[HSE06] monoclinic hafnia in P21/c, Si–Nb complex (Si_Hf–Nb_Hf), charge 0, spin 1/2, about C1 symmetry, nucleus: Nb with 7 O at 2.01 to 2.27 Å, part of the defect and with the most spin (remark: transition-metal guests' couplings missed their lab check; much of the isotropic part may be the PAW potential's error; the PAW potential put a test molecule's isotropic part far off; the orbital term is left out, and may be large): isotropic HFCC of niobium-93 = -257 MHz
[PBEsol on HSE06 geometries] monoclinic zirconium dioxide, Nb–Mg complex (Nb_Zr–Mg_Zr), charge -2, spin 1/2, about C1 symmetry, nucleus: Nb with 7 O at 1.99 to 2.28 Å, part of the defect and with the most spin (remark: transition-metal guests' couplings missed their lab check; much of the isotropic part may be the PAW potential's error; the PAW potential put a test molecule's isotropic part far off; the orbital term is left out, and may be large): isotropic HFCC of niobium-93 = -123 MHz